First-principles data

With r2SCAN meta-GGA, we obtain for TiCH [F-43m] (element: Ti) a mean screening shift of the Ti 2p3/2 core level of 0.62 eV.